First-principles data

KIO3 in R3c by r²SCAN -> dh 47.3 pC/N, maximum shear piezoelectric coefficient 66.1 pC/N, maximum thickness-shear electromechanical coupling coefficient k² 20.2 %
rhombohedral Cl12Cs3Ge3Sb in #160 by r2SCAN+rVV10 -> dh 26.1 pC/N, maximum shear piezoelectric coefficient 30.9 pC/N, maximum thickness-shear electromechanical coupling coefficient k² 10.6 %
orthorhombic sodium orthovanadate in #31 by r²SCAN -> dh 3.4 pC/N, minimum principal piezoelectric strain coefficient for a field along the polar axis -11.1 pC/N, maximum shear piezoelectric coefficient 27.4 pC/N, maximum thickness-shear electromechanical coupling coefficient k² 21.1 %
hexagonal sodium peroxide in #189 by r²SCAN -> dh 0.0 pC/N, maximum shear piezoelectric coefficient 4.7 pC/N, maximum thickness-shear electromechanical coupling coefficient k² 1.9 %
orthorhombic lithium metagermanate in #33 by r²SCAN -> dh 1.2 pC/N, minimum principal piezoelectric strain coefficient for a field along the polar axis -2.8 pC/N, maximum shear piezoelectric coefficient 9.4 pC/N, maximum thickness-shear electromechanical coupling coefficient k² 5.6 %
vuagnatite (AlCaHO5Si) by r²SCAN -> dh 0.0 pC/N, maximum shear piezoelectric coefficient 2.6 pC/N, maximum thickness-shear electromechanical coupling coefficient k² 0.3 %
hexagonal CuEr3S7Si in #173 by r2SCAN+rVV10 -> dh 7.3 pC/N, minimum principal piezoelectric strain coefficient for a field along the polar axis -12.2 pC/N, maximum shear piezoelectric coefficient 35.1 pC/N, maximum thickness-shear electromechanical coupling coefficient k² 17.0 %
AlTaO4 in I41md by r²SCAN -> dh 1.2 pC/N, minimum principal piezoelectric strain coefficient for a field along the polar axis -0.6 pC/N, maximum shear piezoelectric coefficient 4.6 pC/N, maximum thickness-shear electromechanical coupling coefficient k² 0.9 %
rhombohedral H3LiMg in #161 by r²SCAN -> dh 5.1 pC/N, minimum principal piezoelectric strain coefficient for a field along the polar axis 1.5 pC/N, maximum shear piezoelectric coefficient 1.1 pC/N, maximum thickness-shear electromechanical coupling coefficient k² 0.0 %
cubic CaH6MgOs in #216 by r²SCAN -> dh 0.0 pC/N, maximum shear piezoelectric coefficient 28.1 pC/N, maximum thickness-shear electromechanical coupling coefficient k² 18.0 %
N-phase sodium niobate by r²SCAN -> dh 13.9 pC/N, minimum principal piezoelectric strain coefficient for a field along the polar axis -0.9 pC/N, maximum shear piezoelectric coefficient 174.0 pC/N, maximum thickness-shear electromechanical coupling coefficient k² 65.3 %
monoclinic BeF4Sn in #4 by r²SCAN -> dh 22.6 pC/N, maximum shear piezoelectric coefficient 30.6 pC/N, maximum thickness-shear electromechanical coupling coefficient k² 20.5 %
orthorhombic Ba2BiO6V in #36 by r²SCAN -> dh 5.4 pC/N, minimum principal piezoelectric strain coefficient for a field along the polar axis 0.5 pC/N, maximum shear piezoelectric coefficient 13.7 pC/N, maximum thickness-shear electromechanical coupling coefficient k² 3.6 %
monoclinic NaOH·H2O in #9 by r²SCAN -> dh 31.0 pC/N, maximum shear piezoelectric coefficient 88.6 pC/N, maximum thickness-shear electromechanical coupling coefficient k² 45.9 %
Li7TaO6 in R3 by r²SCAN -> dh 1.0 pC/N, minimum principal piezoelectric strain coefficient for a field along the polar axis 0.0 pC/N, maximum shear piezoelectric coefficient 12.3 pC/N, maximum thickness-shear electromechanical coupling coefficient k² 6.8 %
RaSrMg2S4 in Cm by r2SCAN+rVV10 -> dh 1.8 pC/N, maximum shear piezoelectric coefficient 40.7 pC/N, maximum thickness-shear electromechanical coupling coefficient k² 8.0 %
monoclinic BeF4Ge in #4 by r²SCAN -> dh 13.9 pC/N, maximum shear piezoelectric coefficient 37.7 pC/N, maximum thickness-shear electromechanical coupling coefficient k² 9.1 %
tetragonal tantalum oxynitride in #109 by r²SCAN -> dh 6.4 pC/N, minimum principal piezoelectric strain coefficient for a field along the polar axis 2.1 pC/N, maximum shear piezoelectric coefficient 33.1 pC/N, maximum thickness-shear electromechanical coupling coefficient k² 15.2 %
hexagonal Ca2H3O6Sb in #185 by r²SCAN -> dh 17.5 pC/N, minimum principal piezoelectric strain coefficient for a field along the polar axis 1.0 pC/N, maximum shear piezoelectric coefficient 10.2 pC/N, maximum thickness-shear electromechanical coupling coefficient k² 13.2 %
monoclinic vanadium(V) oxide in #9 by r²SCAN -> dh 30.0 pC/N, maximum shear piezoelectric coefficient 31.3 pC/N, maximum thickness-shear electromechanical coupling coefficient k² 11.4 %
monoclinic Li2O13W4 in #5 by r²SCAN -> dh 11.1 pC/N, minimum principal piezoelectric strain coefficient for a field along the polar axis -18.4 pC/N, maximum shear piezoelectric coefficient 37.9 pC/N, maximum thickness-shear electromechanical coupling coefficient k² 9.9 %
Sm4O4S3 in Amm2 by r²SCAN -> dh 0.2 pC/N, minimum principal piezoelectric strain coefficient for a field along the polar axis -0.5 pC/N, maximum shear piezoelectric coefficient 18.5 pC/N, maximum thickness-shear electromechanical coupling coefficient k² 4.2 %
hexagonal CuGeS7Sm3 in #173 by r²SCAN -> dh 5.5 pC/N, minimum principal piezoelectric strain coefficient for a field along the polar axis -11.2 pC/N, maximum shear piezoelectric coefficient 31.3 pC/N, maximum thickness-shear electromechanical coupling coefficient k² 13.2 %
rhombohedral zinc zirconate in #161 by r²SCAN -> dh 12.4 pC/N, minimum principal piezoelectric strain coefficient for a field along the polar axis 4.1 pC/N, maximum shear piezoelectric coefficient 7.4 pC/N, maximum thickness-shear electromechanical coupling coefficient k² 1.1 %
monoclinic BaO6TaV in #7 by r²SCAN -> dh 15.9 pC/N, maximum shear piezoelectric coefficient 53.0 pC/N, maximum thickness-shear electromechanical coupling coefficient k² 21.1 %
monoclinic Al3MgN6ScSi in #4 by r²SCAN -> dh 2.7 pC/N, minimum principal piezoelectric strain coefficient for a field along the polar axis -4.8 pC/N, maximum shear piezoelectric coefficient 12.9 pC/N, maximum thickness-shear electromechanical coupling coefficient k² 14.1 %
rhombohedral Ca3Mg3O12Te2 in #146 by r²SCAN -> dh 9.5 pC/N, minimum principal piezoelectric strain coefficient for a field along the polar axis -1.8 pC/N, maximum shear piezoelectric coefficient 11.4 pC/N, maximum thickness-shear electromechanical coupling coefficient k² 7.6 %
aluminogermanate sodalite Al3Ge3ILi4O12 by r²SCAN -> dh 0.0 pC/N, maximum shear piezoelectric coefficient 4.2 pC/N, maximum thickness-shear electromechanical coupling coefficient k² 1.4 %
rhombohedral BBe3O7Ta in #160 by r²SCAN -> dh 1.2 pC/N, minimum principal piezoelectric strain coefficient for a field along the polar axis -0.5 pC/N, maximum shear piezoelectric coefficient 2.4 pC/N, maximum thickness-shear electromechanical coupling coefficient k² 0.6 %
tetragonal BaNa2S4Sn in #122 by r²SCAN -> dh 0.0 pC/N, maximum shear piezoelectric coefficient 5.8 pC/N, maximum thickness-shear electromechanical coupling coefficient k² 0.3 %
Ba4O3(O2) in I4mm by r²SCAN -> dh 11.6 pC/N, minimum principal piezoelectric strain coefficient for a field along the polar axis -3.9 pC/N, maximum shear piezoelectric coefficient 16.9 pC/N, maximum thickness-shear electromechanical coupling coefficient k² 5.3 %
hexagonal CuLa3S7Sn in #173 by r²SCAN -> dh 16.0 pC/N, minimum principal piezoelectric strain coefficient for a field along the polar axis -25.0 pC/N, maximum shear piezoelectric coefficient 70.9 pC/N, maximum thickness-shear electromechanical coupling coefficient k² 22.8 %